Computed values

hybrid DFT (HSE06) gives TaNi2Si2 (#69) a theoretical E_g of 0.00 eV.

r2SCAN+SOC predicts that the (101) ScTi2Ru3 surface (#123) (t_film = 11.7 Å) has a theoretical E_g of 0.00 eV.

GW (G0W0@r2SCAN) gives LiYF4 (#88) a theoretical E_g of 11.66 eV. Experimentally, it has a band gap of 10.0 eV (scheelite).

mTASK gives the (100) SnGeO4 surface (#47) (t_film = 7.6 Å) a theoretical E_g of 1.86 eV.

HISS gives an ultrathin sheet of In2TeSe (#8) (2L) a theoretical E_g of 1.93 eV.

HSE12 gives the (110) Ti2WAl surface (#225) (t_film = 11.1 Å) a theoretical E_g of 0.00 eV.

DFT (r2SCAN) gives the (010) surface of Li3Tl2Br5 (C2/m) (8.3 Å film) a theoretical E_g of 4.07 eV.

DFT (LDA) gives the (101) MoIr surface (#123) (t_film = 8.9 Å) a theoretical E_g of 0.00 eV. Experimentally, bulk MoIr (Pmma) has a band gap of 0 eV (a metal, no gap).